Computed values

Q: What does DFT (PBE) give for a two-dimensional crystal of SnPtSe4 (under an in-plane biaxial strain of +3%)?
A: The EA is 4.69 eV.

Q: What does DFT-LDA give for a two-dimensional crystal of ZrPtS3Se (remark: doubtful)?
A: The EA is 5.39 eV.

Q: What does r2SCAN meta-GGA give for a two-dimensional crystal of CuF2 (in the AgF2 lattice)?
A: The EA is 6.86 eV.

Q: What does DFT (PBE) give for a two-dimensional crystal of ZrSe2 (in the SnSe2 lattice)?
A: The EA is 5.14 eV.

Task: estimate the PW91 result for a two-dimensional crystal of PtSSe (under an in-plane biaxial strain of -2%) (remark: doubtful).
Answer: EA 4.75 eV

Q: What does DFT (PBE) give for a two-dimensional crystal of CNH6F (remark: doubtful)?
A: The EA is 2.60 eV.

Task: estimate the HSE06 hybrid DFT result for a two-dimensional crystal of MgAl2H8 (under an in-plane biaxial strain of +1.5%).
Answer: EA 2.83 eV

Q: What does LAK give for a two-dimensional crystal of PbPS3?
A: The EA is 3.88 eV.

Task: estimate the HSE03 result for a sheet of Bi2Te3 (+1% biaxial strain in its plane).
Answer: EA 4.48 eV

Q: What does r2SCAN meta-GGA give for a two-dimensional crystal of In6TeSSe4 (in-plane uniaxial ε = +0.8%, ⊥ shortest lattice translation) (remark: doubtful)?
A: The EA is 4.21 eV.

Task: estimate the r2SCAN meta-GGA result for a sheet of GeSe2.
Answer: EA 5.71 eV

Q: What does HSE03 give for a sheet of WSSe?
A: The EA is 3.57 eV.

Q: What does HSE06 hybrid DFT give for a two-dimensional crystal of GeSnS2Se2?
A: The EA is 5.34 eV.

Q: What does DFT (PBEsol) give for a two-dimensional crystal of Sn2PNCl2 (remark: doubtful)?
A: The EA is 5.08 eV.

Q: What does PBE+D3(BJ) give for a two-dimensional crystal of Sb2OTe2 (under an in-plane biaxial strain of +1.5%)?
A: The EA is 3.69 eV.

Q: What does r2SCAN meta-GGA give for a two-dimensional crystal of Y2Te2S?
A: The EA is 5.03 eV.

Q: What does DFT (PBEsol) give for a two-dimensional crystal of MoO2?
A: The EA is 5.69 eV.

Q: What does r2SCAN meta-GGA give for a two-dimensional crystal of GeBi2S2Te2 (+3.2% in-plane uniaxial strain perpendicular to the shortest lattice vector, other dimensions fixed) (remark: doubtful)?
A: The EA is 4.85 eV.

Q: What does LAK give for a two-dimensional crystal of Sb4Se3Te3 (uniaxially strained by +2.25% along a shortest lattice vector)?
A: The EA is 4.55 eV.

Q: What does PBE+D3 give for a two-dimensional crystal of In3GaS4 (under an in-plane biaxial strain of +1%) (remark: doubtful)?
A: The EA is 4.38 eV.

Q: What does HSE06@PBE give for a two-dimensional crystal of In2GaSe3 (uniaxially strained by +1% along a shortest lattice vector)?
A: The EA is 3.91 eV.

Q: What does PW91 give for a two-dimensional crystal of CdCl2 (under an in-plane biaxial strain of +1%)?
A: The EA is 4.28 eV.

Task: estimate the PW91 result for a two-dimensional crystal of Mg2SiSe6S (under an in-plane biaxial strain of -1.5%) (remark: doubtful: the cells may differ in a second way, such as a distortion that only some of them made, so their differences needn't come from the stated change).
Answer: EA 5.11 eV

Q: What does r2SCAN meta-GGA give for a two-dimensional crystal of HfS2?
A: The EA is 5.05 eV.

Q: What does PBE+D3 give for a two-dimensional crystal of MgPbO2 (under an in-plane biaxial strain of -3%) (remark: doubtful)?
A: The EA is 0.86 eV.

Q: What does rev-vdW-DF2 give for a sheet of WMoS2Se2?
A: The EA is 4.11 eV.

Task: estimate the DFT (PBEsol) result for a two-dimensional crystal of Cr2F3Cl3 (remark: doubtful).
Answer: EA 4.73 eV

Q: What does DFT-LDA give for a two-dimensional crystal of ZrTiSn2Se8?
A: The EA is 5.57 eV.

Q: What does HSE06 hybrid DFT give for a two-dimensional crystal of Sb2S3 (under an in-plane biaxial strain of +0.5%)?
A: The EA is 5.02 eV.

Q: What does HSE06@PBE give for a two-dimensional crystal of SnS2 (uniaxially strained by +1.6% along a shortest lattice vector)?
A: The EA is 5.13 eV.

Task: estimate the LAK result for a sheet of InScSTe2 (+1% biaxial strain in its plane) (remark: doubtful).
Answer: EA 4.63 eV

Q: What does r2SCAN meta-GGA give for a two-dimensional crystal of CdF2?
A: The EA is 4.57 eV.